Calculated properties

ordered Mg0.25Cd0.5Zn0.25Te [R3m], substitutional Sb on the Te site (next to 1 Cd and 3 Zn), site fraction 1/16; PBEsol+D3(BJ) (remark: doubtful: it includes the strain energy of another functional's geometry); energy of substitution: 1.60 eV
Al4Pd3Ir [R3], substitutional Ga on the Al site (next to 6 Al, 2 Ir and 5 Pd), site fraction 1/16; LDA (remark: doubtful: it includes the strain energy of another functional's geometry); energy of substitution: 0.64 eV
Zn2CdSe3 [I-4m2], substitutional Al on the Cd site, site fraction 1/5; SevenNet-0+D3(BJ) (machine-learned potential); energy of substitution: -0.68 eV
Cu2ZnSnS4 (copper zinc tin sulfide) [I-4], substitutional Rh on the Sn site, site fraction 1/4; TM (remark: doubtful: it includes the strain energy of another functional's geometry); energy of substitution: 1.59 eV
Pt9Y2Sb [P4/mmm], substitutional Zr on the Y site, site fraction 1/4; HSE06 (remark: doubtful: it includes the strain energy of another functional's geometry); energy of substitution: -0.35 eV
Al3Zr5N [P63/mcm], substitutional S on the N site, site fraction 1/4; TPSS (remark: doubtful: it includes the strain energy of another functional's geometry); energy of substitution: 0.40 eV
SnGa7Ba2 [C222], substitutional Cu on the Ga site (site 3 of 5), site fraction 1/21; MACE-MPA-0 (machine-learned potential); energy of substitution: 0.46 eV
Cu7Si [Fm-3m], substitutional Ge on the Si site, site fraction 1/4; r²SCAN+SOC (remark: doubtful: it includes the strain energy of another functional's geometry); energy of substitution: 0.38 eV
AgCo4Hf [F-43m], substitutional Ni on the Co site, site fraction 1/16; HSE06; energy of substitution: -0.27 eV
Al3Ga3AsSb5 [Pm], substitutional Sn on the Ga site (site 1 of 3), site fraction 1/6; MACE-MPA-0 (machine-learned potential); energy of substitution: 0.53 eV
AlGeP [P3m1], substitutional In on the Ge site (next to 1 Al and 3 Ge), site fraction 1/8; LDA (remark: doubtful: it includes the strain energy of another functional's geometry); energy of substitution: 1.08 eV
GaMnGe [P4/nmm], substitutional Ni on the Ge site, site fraction 1/8; PBEsol; energy of substitution: -0.09 eV
BiAuOSe [P21], substitutional As on the Se site (site 1 of 2), site fraction 1/8; SCAN+rVV10 (remark: doubtful: it includes the strain energy of another functional's geometry); energy of substitution: 1.14 eV
Pd4Mg3Sb [R-3m], substitutional Ga on the Sb site, site fraction 1/4; r2SCAN; energy of substitution: -0.31 eV
GaBPSb [P3m1], substitutional Sn on the P site, site fraction 1/9; rev-vdW-DF2 (remark: doubtful: it includes the strain energy of another functional's geometry); energy of substitution: 1.94 eV
Ga7Cu5Sc [Cm], substitutional Zn on the Ga site (next to 4 Cu, 9 Ga and 1 Sc), site fraction 1/14; HSE06; energy of substitution: -0.04 eV
ordered BaIrSn0.5Si0.5 [P4mm], substitutional Bi on the Sn site, site fraction 1/4; r2SCAN (remark: doubtful: it includes the strain energy of another functional's geometry); energy of substitution: 0.21 eV
TaAs [I41md], W substituting for Ta, 1 in 18; r2SCAN; energy of substitution: 1.48 eV
CuBS2 [I-42d], substitutional Re on the Cu site, site fraction 1/8; r²SCAN+D3(BJ); energy of substitution: 4.02 eV
SnGe4SiN8 [I-4], In substituting for Ge, 1 in 8; PBEsol; energy of substitution: 2.00 eV
beta-molybdenum disilicide [P6222], substitutional Ru on the Si site, site fraction 1/18; HSE06 (remark: doubtful: it includes the strain energy of another functional's geometry); energy of substitution: 2.31 eV
Ti2Ni2Zn3 [R-3m], Pt substituting for Ni, 1 in 8; PBEsol; energy of substitution: -0.76 eV
BaAgAuS2 [C2/m], Cd substituting for Au, 1 in 6; PBEsol; energy of substitution: 0.50 eV
RhIr6V [P4/mmm], substitutional Ta on the vanadium site, site fraction 1/4; HSE06; energy of substitution: -0.63 eV